Task: estimate the HSE result for an O vacancy with added H near the interface of amorphous SiO2 on amorphous InGaZnO4 (5.6 Å into the amorphous SiO2 from interface 1) (remark: one site in one model; one charge is only metastable; the passivant doesn't stay bonded at the defect; an unsure charge correction; its depth differs with its charge; this method missed its lab check).
Answer: transition level above valence band of amorphous InGaZnO4 (+3/+2) 3.52 eV

Task: estimate the HISS result for V_O near the a-Al2O3/a-InGaZnO4 interface (depth in a-Al2O3 = 2.0 Å, relative to interface 2) (remark: one site in one model; one charge is only metastable; a lower structure may be missing; the same calculation in HSE06 missed its lab check).
Answer: transition level above valence band of amorphous InGaZnO4 (+2/+1) 5.49 eV and transition level above valence band of amorphous InGaZnO4 (+2/0) 4.53 eV

Task: estimate the TASK result for Sn substituting for Ga, with H added, near the a-HfO2/a-InGaZnO4 interface (depth in a-InGaZnO4 = 6.2 Å, relative to interface 1) (remark: one site in one model; the glass itself may hold the carrier; the same calculation in HSE06 missed its lab check).
Answer: transition level above valence band of amorphous InGaZnO4 (+2/0) 2.29 eV